DFT results

1. Ca-Pd-Zn compound CaPdZn3 (Cmcm): r²SCAN absolute value of the nuclear quadrupole coupling constant of palladium 30.6 MHz, highest pure quadrupole resonance frequency of palladium 9.04 MHz
2. Sr2CuAl (R3m): r²SCAN+rVV10 Drude plasma frequency 3.38 eV, rms Fermi velocity ⟨v_F²⟩^(1/2) 4.63 ×10⁵ m/s, figure of merit ρ_0λ 22.7 ×10⁻¹⁶ Ω m², smallest principal plasma frequency 3.00 eV, largest intraband plasma frequency 3.56 eV, ρ_0λ along the best axis 21.8 ×10⁻¹⁶ Ω m²
3. Au-Zn-Ga compound Au3Zn4Ga (P4/mmm): r²SCAN real permittivity ε′ at 633 nm -19, ε_2 at 633 nm 23
4. B2FrO6Ta (Pmn21): r²SCAN stiffness matrix element C44 8.1 GPa, stiffness matrix element C55 99.0 GPa, stiffness matrix element C66 14.4 GPa
5. calcium indium chromium fluoride CaIn2CrF6 (Pmmn): r²SCAN+U shifted to the HSE06 gap static refractive index n(0) 1.79, ion-clamped dielectric constant 3.20, RI at 589 nm 1.84, zero-frequency electronic birefringence Δn(0) 0.021, birefringence (λ = 589 nm) 0.024, Abbe value 20
6. AsCs5F2O4 (Amm2): r²SCAN+rVV10 ΔE(VB1–VB2) 0.01 eV
7. sodium magnesium aluminum hydride NaMgAlH6 (P42nm): r²SCAN electron effective mass in the ab plane 0.41 m_e, m_e* along c 0.40 m_e
8. Cl6Cs2HSb (Cm): r²SCAN+rVV10 shifted to the HSE06 gap static refractive index n(0) 1.85, ion-clamped dielectric constant 3.43, RI at 589 nm 1.90, zero-frequency electronic birefringence Δn(0) 0.119, birefringence (λ = 589 nm) 0.135, Abbe value 22
9. potassium nickel neptunium oxide K2NiNp3O12 (P-1): r²SCAN+U absolute value of the spin moment μ_S at the Ni site (SOC included) 1.67 μ_B, net spin moment μ_S from a spin-orbit calculation 2.94 μB per formula unit
10. Sc-Pt-Ga compound Sc6PtGa2 (Immm): r²SCAN Drude plasma frequency 1.87 eV, rms Fermi velocity ⟨v_F²⟩^(1/2) 2.12 ×10⁵ m/s, figure of merit ρ_0λ 34.1 ×10⁻¹⁶ Ω m², smallest principal plasma frequency 0.98 eV, largest intraband plasma frequency 2.37 eV, ρ_0λ along the best axis 25.8 ×10⁻¹⁶ Ω m²
11. Sc-Zn-Al compound Sc2Zn2Al (Immm): r²SCAN ⟨V_Bader⟩(Sc) 13.0 Å^3, ⟨V_Bader⟩(Zn) 24.7 Å^3, ⟨V_Bader⟩(Al) 17.3 Å^3
12. InVF6 (P-31c): r²SCAN+U formation enthalpy -3.00 eV atom⁻¹
13. CaAu6Si2 (P4/mmm): r²SCAN formation enthalpy -0.32 eV atom⁻¹
14. Y-Hg-Pb compound YHgPb2 (P4/mmm): r²SCAN Drude plasma frequency 6.69 eV, rms Fermi velocity ⟨v_F²⟩^(1/2) 9.83 ×10⁵ m/s, figure of merit ρ_0λ 11.8 ×10⁻¹⁶ Ω m², smallest principal plasma frequency 5.90 eV, largest intraband plasma frequency 7.06 eV, ρ_0λ along the best axis 10.9 ×10⁻¹⁶ Ω m²
15. Sr-Ag-Ga compound SrAg2Ga3 (Cmcm): r²SCAN real permittivity ε′ at 633 nm -2.4, ε_2 at 633 nm 30
16. GaH2Na3O9P2 (C2/m): r²SCAN per-atom electron population of the occupied Ga(4s) states 0.5, centre of gravity of the occupied Ga 4s states with respect to the top of the valence band -7.23 eV, per-atom electron population of the occupied Ga(4p) states 0.8, centre of gravity of the occupied Ga 4p states with respect to the top of the valence band -5.16 eV, per-atom electron population of the occupied H(1s) states 0.3, centre of gravity of the occupied H 1s states with respect to the top of the valence band -7.14 eV
17. Sc4GeC2Sb (P-6m2): r²SCAN unscreened Drude plasma frequency ħω_p 4.67 eV, smallest eigenvalue of the unscreened plasma frequency tensor 0.97 eV, energy of the lowest-lying plasmon 14.80 eV, negative of the ratio of the real to the imaginary part of the permittivity at 633 nm 0.12, total solar absorptance of an opaque surface 46 %, daylight transmittance of a 10 nm film 32 %
18. strontium platinum tin arsenide Sr2Pt4SnAs3 (P-4m2): r²SCAN imaginary part of the interband dielectric function at 3 eV 7.9, imaginary part of the interband dielectric function at 5 eV 6.9
19. Bi2Ge3O9 (P63/m): r²SCAN ⟨q_Bader⟩(Bi) 2.06 e, ⟨q_Bader⟩(Ge) 2.49 e, ⟨q_Bader⟩(O) -1.29 e
20. Na2PrErTe4 (P2/m): r²SCAN+rVV10 hole eff. mass (a direction) 0.40 m_e, m*_h,b 0.42 m_e, m_h* (⊥ ab plane) 2.1 m_e
21. Mg-Hf-Zn compound Mg2Hf3Zn2 (Cmmm): r²SCAN electric field gradient V_zz at Mg -0.42 ×10²¹ V/m², electric field gradient asymmetry η at the magnesium nucleus 0.11, absolute value of the nuclear quadrupole coupling constant of magnesium 2.00 MHz, highest pure quadrupole resonance frequency of magnesium 0.598 MHz, electric field gradient V_zz at Zn -1.51 ×10²¹ V/m², electric field gradient asymmetry η at the zinc nucleus 0.18
22. Ba-Ca-Rh-In compound BaCaRhIn2 (P4/mmm): r²SCAN imaginary part of the interband dielectric function at 3 eV 9.1, imaginary part of the interband dielectric function at 5 eV 5.5
23. Cl2Cu3O4Ra2 (I4/mmm): r²SCAN density of states at the Fermi energy including spin-orbit interaction 0.14 per eV per atom
24. BaRu2Ge2 (I4/mmm): r²SCAN Ba-5d N(E_F) per eV per Ba atom 0.29, Ru-4d N(E_F) per eV per Ru atom 0.51, Ge-4s N(E_F) per eV per Ge atom 0.024, Ge-4p N(E_F) per eV per Ge atom 0.20